[PBEsol on r2SCAN geometries] initially bare Mo(110), then modified (added H: 14.3 per nm²), recoil ejection of H from the surface, kick along the outward normal to the H atom, which has 3 H-Mo bonds to the surface and is outermost, 0.84 nm² cell at 0 K (remark: the same calculation in r2SCAN missed its lab check on differences between elements' cohesive energies): frozen-atom removal energy (to take neutral H far away with every atom frozen) = 3.25 eV
[DD-PBE0 on r2SCAN+rVV10 geometries] (Mg, Sb) co-doped anatase TiO2 (2 Mg_Ti + 4 Sb_Ti in 12 f.u.), lowest-energy configuration found, relaxed to zero stress, space group P-1 (remark: not checked against measurements): computed band gap = 4.95 eV
[r2SCAN molecular dynamics] α-cristobalite SiO2(101) with 4.9 F per nm², further modified by adding HF (4.9 per nm²), recoil ejection of HF from the surface, single trajectory, 1.106 eV kick to the whole HF along the outward normal, not covalently bound, F 1.21 Å below the topmost atom, 1.63 nm² surface cell at 0 K (remark: may be off, as the trajectory didn't conserve energy well): kinetic energy of the HF along the normal (at 154.3 fs) = 0.19 eV
[r2SCAN+rVV10] sodium and aluminum co-doped ZnO, rocksalt phase, at 4.17% and 4.17% of the cation sites, respectively, cell and ions relaxed to zero stress, single Zn44Na2Al2O48 SQS cell: mean Bader charge of Zn = 1.33 e, mean Bader charge of Al = 2.58 e, mean Bader charge of Na = 0.85 e, mean Bader charge of O = -1.36 e
[r2SCAN with HSE06 band edges] ScAl7N8 (Cm), Li_Al center, ordered alloy structure, 2a position with 4 bonds to N averaging 1.91 Å in the host, growth conditions minimizing the defect formation energy, μ − μ(element) = -0.56 eV for Li and -2.23 eV for Al (remark: a lower state may be missing; the host itself is unstable; the chemical potentials are unsure; not checked against measurements): formation energy with Fermi level at valence band top (charge -2) = 7.38 eV, formation energy with Fermi level in mid gap = 2.03 eV
[r²SCAN] ferroelectric orthorhombic hafnium(IV) oxide, Sc_Hf-H_i associate, minimum-energy configuration at every charge state (remark: not checked against measurements): lowest principal value of the elastic dipole (positive if it expands the crystal) (charge -2, Fermi level at the valence band top) = -0.7 eV, middle principal value of the elastic dipole (positive if it expands the crystal) (charge -2, Fermi level at the valence band top) = 8.1 eV, highest principal value of the elastic dipole (positive if it expands the crystal) (charge -2, Fermi level at the valence band top) = 13.0 eV
[ωB97M-V/SMD//B3LYP-D4] Si–N bond cleavage in the silicon nitride cluster model Si(NHSiH3)2(NH2)-NH2 by two HF molecules in aqueous solution, with 3 extra water molecules treated explicitly, 1 mol L⁻¹ preassembled etchant, via an associative pathway (remark: this method missed its lab check): electronic energy of the reactant complex relative to the separated reactants = -71.0 kJ/mol, electronic energy of the first transition state relative to the separated reactants (Si-F forms and H transfer) = -66.8 kJ/mol, electronic energy of the first intermediate relative to the separated reactants (adduct) = -120.6 kJ/mol, electronic energy of the second transition state relative to the separated reactants (2 H transfers) = -98.7 kJ/mol, electronic energy of the second intermediate relative to the separated reactants (adduct) = -160.5 kJ/mol, electronic energy of the third transition state relative to the separated reactants (Si-N breaks) = -104.6 kJ/mol
[r2SCAN+rVV10] tetragonal HfO2:Mg,Nb (P42/nmc, 6.25% Mg and 12.5% Nb relative to all cations), cell and ions relaxed to zero stress, single Hf26Nb4Mg2O64 SQS cell (remark: the tetragonal cell is distorted, and is tetragonal only on average; the cell is held, and may deform if free): mean Born effective charge of Nb = 6.15 e, mean Born effective charge of Hf = 5.26 e, mean Born effective charge of Mg = 2.33 e, mean Born effective charge of O = -2.60 e
[HSE06] zinc-blende boron nitride, vanadium replacing boron, charge +1, spin 1/2, about D2d symmetry, nucleus: N with 3 B at 1.55 to 1.57 Å and 1 V at 1.79 Å, 1.79 Å from the atom with the most spin, mean of 4 alike: principal ¹⁴N hyperfine value (smallest in size) = -2.20 MHz, principal ¹⁴N hyperfine value (middle in size) = -4.90 MHz, principal ¹⁴N hyperfine value (largest in size) = -5.73 MHz, core-polarization part of the isotropic ¹⁴N hyperfine coupling = 1.04 MHz
[optB86b-vdW on r2SCAN geometries] HfC (hafnium(IV) carbide) (Fm-3m), indium hopping between interstitial positions (remark: not checked against measurements): migration barrier (in all three dimensions) = 3.25 eV, solution energy at the highest saddle (against bulk In) = 12.97 eV, energy of the true interstitial above the lowest form, where it takes a host atom's site = 1.81 eV, migration barrier as a true interstitial, never resting on a host atom's site = 1.44 eV
[rev-vdW-DF2] Rh(acac)3 adsorbed on Rh(211) precovered with 1.1 acac per nm², 1.78 nm² cell, acac: acetylacetonate (remark: this method missed its lab check on clean surfaces): adsorption energy (negative if bound) = -2.68 eV, change in adsorption energy from the clean surface (positive if weaker) = 0.14 eV
[ωB97X-D3(BJ)] the transition state of the gas-phase ligand exchange AlH(CH3)2 + TiCl4 → AlH(CH3)Cl + Ti(CH3)Cl3, singlet path: Ti-C distance (forming bond) = 2.06 Å, Ti-C Mayer bond order (forming bond) = 1.10